DFT results

SnC2O6 in C2 by HSE06+D3(BJ)-ATM → computed smallest direct gap 5.223 eV